Calculations on the (010) surface plane of Al4TaTi in #63 (6.1 Å film) with MACE-MPA-0 (machine-learned potential) yield a surface formation energy of 1.86 J m⁻².